DFT results

| formula | case | method | remark | thermodynamic transition level ε(+1/0) relative to the 4H-SiC valence band maximum [eV] |
|---|---|---|---|---|
| N on C's site near the interface of nitrided SiO2 on the polar faces of 4H-SiC | 1.4 Å into 4H-SiC from interface 1, Si face (0001) of 4H-SiC against nitrided SiO2 | TASK | one site in one model; one charge is only metastable; the same calculation in HSE06 missed its lab check | 3.12 |